First-principles data

orthorhombic TiCoK2O4 [Pmm2], at 12 GPa by PBE (remark: doubtful) → electronic DOS in a window of about ±0.2 eV centered on the Fermi energy 0.169 states/eV per atom, near-E_F spin polarization 0.18 %, largest local magnetic moment (spin contribution) 0.231 μB
ReHfS2Se2, freestanding sheet, on the lattice of MoReS2Se2 by PBE → electronic DOS in a window of about ±0.2 eV centered on the Fermi energy 0.382 states/eV per atom